Computed values

r2SCAN meta-GGA predicts that a (1 0 1)-oriented surface of L10 NiZn has an adsorption energy of O by r2SCAN of 0.25 eV, an adsorption energy of C by r2SCAN of 2.82 eV and an adsorption energy of C less that of O by r2SCAN of 2.57 eV.

r2SCAN meta-GGA predicts that a (1 1 0)-oriented surface of cubic YB₁₂ (Fm3̄m, cubic) has an adsorption energy of O by r2SCAN of -2.458 eV.

r2SCAN meta-GGA gives a (0001)-oriented surface of rhombohedral Pd₂Se₃ (R3̄m, rhombohedral) an adsorption energy of O by r2SCAN of 2.119 eV, an adsorption energy of OOH by r2SCAN of 4.42 eV and an adsorption energy of O less that of OOH by r2SCAN of -2.30 eV.

r2SCAN meta-GGA predicts that orthorhombic La₃Zn₄Ga₄ (Immm, orthorhombic) has an adsorption energy of O by r2SCAN of -2.427 eV.